First-principles data

Crystal  System  Theory  Remark  Result
cleavage by aqueous HF of the Hf–N bond in a Hf(OH)3-NH2 cluster modeling the oxidized surface of hafnium nitride  3 further explicit waters, etchant at 1 mol/L, a path on which the metal first binds the new group  PBE0-D3(BJ)/SMD//B3LYP-D4  this method missed its lab check; includes the metal's uptake of water; the metal may hold too few waters  G(reactant complex) − G(separated reactants) at 25 °C -120.8 kJ mol⁻¹; G(TS1) − G(separated reactants) for Hf–F formation at 25 °C -76.3 kJ mol⁻¹; ΔG(separated reactants → intermediate) at 25 °C, with the bond still intact and a new ligand other than water on the metal -156.6 kJ mol⁻¹; G(TS2) − G(separated reactants) for the Hf–N bond-breaking step at 25 °C -102.0 kJ mol⁻¹; relative Gibbs energy of the post-reaction complex (25 °C, separated reactants as zero) -148.7 kJ mol⁻¹
NH3-assisted Si-O hydrolysis step in aqueous etching of SiO2 (modeled by the Si(OH)F2-OSiH3 cluster)  3 further explicit waters, etchant at 1 mol/L, associative path  ωB97M-V/SMD//B3LYP-D4  this method missed its lab check  G(reactant complex) − G(separated reactants) at 25 °C -3.9 kJ mol⁻¹; ΔG_TS1 referenced to the separate reactants (Si–O bond making and H transfer, T = 25 °C) 33.1 kJ mol⁻¹; Gibbs energy of the addition intermediate at 25 °C measured from the isolated reactants -21.9 kJ mol⁻¹; G(TS2) − G(separated reactants) for the Si–O bond-breaking step at 25 °C 42.0 kJ mol⁻¹; relative Gibbs energy of the post-reaction complex (25 °C, separated reactants as zero) 7.4 kJ mol⁻¹
aqueous Si(OH)F2-CH2SiH3 + HF reaction (Si-C cleavage, SiC or SiCO cluster model)  3 further explicit waters, etchant at 1 mol/L, associative path  LC-ωPBE-D3(BJ)/SMD//B3LYP-D4  this method missed its lab check  G(reactant complex) − G(separated reactants) at 25 °C 20.0 kJ mol⁻¹; Gibbs activation energy ΔG‡ of TS1 measured from the separate reactants (2 H transfers with formation of the Si-F bond, 25 °C) 51.4 kJ mol⁻¹; Gibbs energy of the addition intermediate at 25 °C measured from the isolated reactants 24.4 kJ mol⁻¹; Gibbs energy at 25 °C of the second transition state, where the Si–C bond is cleaved and hydrogen is transferred, referenced to infinitely separated reactants 147.6 kJ mol⁻¹; relative Gibbs energy of the post-reaction complex (25 °C, separated reactants as zero) -50.8 kJ mol⁻¹
Ga(OH)2(H2O)–PH2 + H3O⁺(aq) (Ga–P acid hydrolysis, GaP cluster model)  no further explicit waters, etchant at 1 mol/L, hydrolysis  ωB97M-V/C-PCM//B3LYP-D4  this method missed its lab check; includes the metal's uptake of water; the metal may hold too few waters; with so few waters the separated reactants lie too high, so the etchant seems too reactive  G(reactant complex) − G(separated reactants) at 25 °C -79.6 kJ mol⁻¹; Gibbs energy of the first transition state relative to the separated reactants (2 H transfers, 25 °C) 0.0 kJ/mol; free energy of the intermediate with respect to the isolated reactants at 25 °C (bond unbroken, no new group on the metal center except water) -68.5 kJ mol⁻¹; G(TS2) − G(separated reactants) for the Ga–P bond-breaking step at 25 °C -56.3 kJ mol⁻¹; relative Gibbs energy of the post-reaction complex (25 °C, separated reactants as zero) -57.5 kJ mol⁻¹
aqueous cleavage of the Si-O bond of Si(C3H7)(OH)2-OSiH3 (a cluster model of a low-k film or a silane's monolayer) by HF2⁻  3 further explicit waters, etchant at 1 mol/L, associative path  LC-ωPBE-D3(BJ)/SMD//B3LYP-D4  this method missed its lab check  G(reactant complex) − G(separated reactants) at 25 °C 18.5 kJ mol⁻¹; G(TS1) − G(separated reactants) for Si–F formation at 25 °C 71.4 kJ mol⁻¹; Gibbs energy of the addition intermediate at 25 °C measured from the isolated reactants 55.4 kJ mol⁻¹; ΔG‡ of the second TS (Si–O scission with H transfer, 25 °C) measured from the separated reactants 66.1 kJ mol⁻¹; relative Gibbs energy of the post-reaction complex (25 °C, separated reactants as zero) 26.2 kJ mol⁻¹
aqueous oxidation of the Si-Si bond of SiF-Si under the dimer of a nine-atom cage cut from Si(100) and capped with H (a cluster model of silicon) by HO2⁻  3 further explicit waters, etchant at 1 mol/L, multistep oxidation  PBE0-D3(BJ)/SMD//B3LYP-D4  this method missed its lab check  G(reactant complex) − G(separated reactants) at 25 °C 23.6 kJ mol⁻¹; G(TS1) − G(separated reactants) for Si–O formation at 25 °C 32.8 kJ mol⁻¹; Gibbs energy of the addition intermediate at 25 °C measured from the isolated reactants -16.4 kJ mol⁻¹; G(TS2) − G(separated reactants) at 25 °C (TS2: Si–O formation, Si–Si and O–O cleavage) -10.0 kJ mol⁻¹; relative Gibbs energy of the post-reaction complex (25 °C, separated reactants as zero) -507.2 kJ mol⁻¹
cleavage of the Sn–O bond by aqueous F⁻ in the Sn(OH)3-OSn(OH)3 cluster model of SnO2  no further explicit waters, etchant at 1 mol/L, a path on which the metal first binds the new group  LC-ωPBE-D3(BJ)/SMD//B3LYP-D4  this method missed its lab check; includes the metal's uptake of water; the metal may hold too few waters; with so few waters the separated reactants lie too high, so the etchant seems too reactive; forms with a further bridge, which can be much lower, were left out  G(reactant complex) − G(separated reactants) at 25 °C -43.7 kJ mol⁻¹; ΔG(separated reactants → intermediate) at 25 °C, with the bond still intact and a new ligand other than water on the metal -109.4 kJ mol⁻¹; G(TS2) − G(separated reactants) for the Sn–O bond-breaking step at 25 °C 2.3 kJ mol⁻¹; relative Gibbs energy of the post-reaction complex (25 °C, separated reactants as zero) -6.0 kJ mol⁻¹
aqueous cleavage of the Ge-Ge bond of GeH2(GeH3)-GeH3 (a cluster model of germanium) by F⁻ with NH4⁺  3 further explicit waters, etchant at 1 mol/L, its parts already together, direct path with no adduct  LC-ωPBE-D3(BJ)/SMD//B3LYP-D4  this method missed its lab check  G(reactant complex) − G(separated reactants) at 25 °C 21.1 kJ mol⁻¹; Gibbs energy of the first intermediate relative to the separated reactants (with the bond broken and a new group on the center, 25 °C) 157.6 kJ/mol; Gibbs free energy of the second intermediate (bond cleaved, new group on the central atom) relative to the separated reactants at 25 °C 157.1 kJ mol⁻¹; relative Gibbs energy of the third transition state (hydrogen transfer, 25 °C, separated reactants = 0) 165.1 kJ mol⁻¹; relative Gibbs energy of the post-reaction complex (25 °C, separated reactants as zero) 70.3 kJ mol⁻¹
H3PO4-induced scission of the Si–O linkage of SiF3-OH in the aqueous phase  3 further explicit waters, etchant at 1 mol/L, associative path  r2SCAN-D4/SMD//B3LYP-D4  this method missed its lab check  G(reactant complex) − G(separated reactants) at 25 °C 7.0 kJ mol⁻¹; Gibbs free energy of the first intermediate (adduct) relative to the separated reactants at 25 °C 4.7 kJ mol⁻¹; Gibbs energy of the Si–O bond-forming transition state (TS2) at 25 °C measured from the reactants at infinite separation 25.0 kJ mol⁻¹; ΔG of the second intermediate vs. separated reactants (adduct, 25 °C) 14.4 kJ mol⁻¹; ΔG(separated reactants → adduct IM3) at 25 °C 8.0 kJ mol⁻¹; ΔG(isolated reactants → Si–O cleavage TS4) at 25 °C 33.7 kJ mol⁻¹
aqueous oxidation of the Si-Si bond of SiH-Si across the dimer of a nine-atom cage cut from Si(100) and capped with H (a cluster model of silicon) by H2O2  3 further explicit waters, etchant at 1 mol/L, multistep oxidation  LC-ωPBE-D3(BJ)/SMD//B3LYP-D4  this method missed its lab check  G(reactant complex) − G(separated reactants) at 25 °C 25.5 kJ mol⁻¹; free energy of the intermediate before bond cleavage with respect to the isolated reactants at 25 °C 115.5 kJ mol⁻¹; G(TS2) − G(separated reactants) at 25 °C (TS2: Si–O formation, Si–Si and O–O cleavage) 138.6 kJ mol⁻¹; relative Gibbs energy of the post-reaction complex (25 °C, separated reactants as zero) -441.6 kJ mol⁻¹
oxidative attack of H2O2 on the Si–Si bond of Si(OH)3–SiH3 (a cluster representing silicon) in water  3 further explicit waters, etchant at 1 mol/L, multistep oxidation  DLPNO-CCSD(T)/CBS//B3LYP-D4 plus ωB97M-V/SMD solvation  this method missed its lab check  G(reactant complex) − G(separated reactants) at 25 °C 23.7 kJ mol⁻¹; Gibbs free energy of the first intermediate (adduct) relative to the separated reactants at 25 °C 80.9 kJ mol⁻¹; ΔG of the second intermediate vs. separated reactants (adduct, 25 °C) 61.4 kJ mol⁻¹; Gibbs energy of the third transition state relative to the separated reactants (Si-O forms, Si-Si breaks, O-O breaks and 2 H transfers, 25 °C) 100.8 kJ/mol; relative Gibbs energy of the post-reaction complex (25 °C, separated reactants as zero) -540.4 kJ mol⁻¹
reaction in which H3PO4 cleaves the Si–O bond of the borosilicate glass model fragment Si(OH)3-OB(OH)2 in an aqueous medium  3 further explicit waters, etchant at 1 mol/L, associative path  ωB97M-V/SMD//B3LYP-D4  this method missed its lab check  G(reactant complex) − G(separated reactants) at 25 °C 8.3 kJ mol⁻¹; G(TS1) − G(separated reactants) for Si–O formation at 25 °C 44.7 kJ mol⁻¹; Gibbs energy of the addition intermediate at 25 °C measured from the isolated reactants 41.6 kJ mol⁻¹; ΔG‡ of the second TS (Si–O scission with H transfer, 25 °C) measured from the separated reactants 62.3 kJ mol⁻¹; relative Gibbs energy of the post-reaction complex (25 °C, separated reactants as zero) 18.4 kJ mol⁻¹
the aqueous cleavage of the Si-O bond of Si(OH)2F-OSiH3 (a cluster model of SiO2) by H2O2 (keeping its O-O bond)  3 further explicit waters, etchant at 1 mol/L, associative path  r2SCAN-D4/SMD//B3LYP-D4  this method missed its lab check  G(reactant complex) − G(separated reactants) at 25 °C 10.3 kJ mol⁻¹; Gibbs free energy of the first intermediate (adduct) relative to the separated reactants at 25 °C 44.6 kJ mol⁻¹; G_rel of the 2nd TS (H transfer, 25 °C, reference: reactants at infinite separation) 63.2 kJ mol⁻¹; ΔG of the second intermediate vs. separated reactants (adduct, 25 °C) 64.8 kJ mol⁻¹; Gibbs energy ΔG of the Si–O bond-breaking transition state TS3 at 25 °C referenced to infinitely separated reactants 70.4 kJ mol⁻¹; relative Gibbs energy of the post-reaction complex (25 °C, separated reactants as zero) 37.9 kJ mol⁻¹
wet chemical oxidation of the Si-Si bond in silicon (cluster model Si(OH)F2-SiH3) by aqueous HO2⁻  3 further explicit waters, etchant at 1 mol/L, multistep oxidation  LC-ωPBE-D3(BJ)/SMD//B3LYP-D4  this method missed its lab check  G(reactant complex) − G(separated reactants) at 25 °C -26.3 kJ mol⁻¹; Gibbs activation energy ΔG‡ of TS1 measured from the separate reactants (2 H transfers with formation of the Si-O bond, 25 °C) 7.6 kJ mol⁻¹; Gibbs energy of the addition intermediate at 25 °C measured from the isolated reactants -32.4 kJ mol⁻¹; ΔG‡ of TS2 for Si–O formation with Si–Si cleavage, O–O cleavage and H transfer at 25 °C, measured from the separated reactants 12.6 kJ mol⁻¹; relative Gibbs energy of the post-reaction complex (25 °C, separated reactants as zero) -576.9 kJ mol⁻¹
reaction of the HF2⁻ anion with InF2(H2O)–OIn(OH)2(H2O) (model compound for In2O3) that cleaves the In–O linkage in water  3 further explicit waters, etchant at 1 mol/L, a path on which the metal first binds the new group  ωB97M-V/C-PCM//B3LYP-D4  this method missed its lab check; includes the metal's uptake of water; the metal may hold too few waters; forms with a further bridge, which can be much lower, were left out  G(reactant complex) − G(separated reactants) at 25 °C -78.4 kJ mol⁻¹; G(TS1) − G(separated reactants) for In–F formation at 25 °C -67.7 kJ mol⁻¹; ΔG(INT1) at 25 °C relative to separated reactants (scissile bond intact, incoming non-water ligand coordinated to the metal) -128.1 kJ mol⁻¹; Gibbs energy of the In–F bond-forming transition state (TS2) at 25 °C measured from the reactants at infinite separation -77.1 kJ mol⁻¹; ΔG of the second intermediate vs. separated reactants (bond intact, new ligand other than H2O on the metal, 25 °C) -136.8 kJ mol⁻¹; Gibbs energy ΔG of the In–O bond-breaking transition state TS3 at 25 °C referenced to infinitely separated reactants -82.5 kJ mol⁻¹
the aqueous cleavage of the Si-O bond of Si(OH)3-OSi(OH)3 (a cluster model of SiO2) by water (helped by ethylenediamine)  3 further explicit waters, etchant at 1 mol/L, associative path  PBE0-D3(BJ)/SMD//B3LYP-D4  this method missed its lab check  G(reactant complex) − G(separated reactants) at 25 °C -13.9 kJ mol⁻¹; ΔG_TS1 referenced to the separate reactants (Si–O bond making and H transfer, T = 25 °C) 34.0 kJ mol⁻¹; Gibbs energy of the addition intermediate at 25 °C measured from the isolated reactants 23.1 kJ mol⁻¹; G(TS2) − G(separated reactants) for the Si–O bond-breaking step at 25 °C 38.9 kJ mol⁻¹; relative Gibbs energy of the post-reaction complex (25 °C, separated reactants as zero) -11.7 kJ mol⁻¹